Computed values

Within r2SCAN+SOC, Ir5Rh4 (I4/mmm) is found to have a computed E_gap of 0.00 eV.

Within PBEsol+DMFT, Fe2Co3Ge (P-3m1) is found to have a computed E_gap of 0.00 eV.

NaLiMn2Cl6 (R3, No. 146) was studied in DD-RSH-CAM, where its computed E_gap equals 7.49 eV.

Within HSE06 hybrid DFT, the Hf3FeRh2(101) surface (P4/mmm, No. 123) (11.9 Å film) is found to have a computed E_gap of 0.00 eV.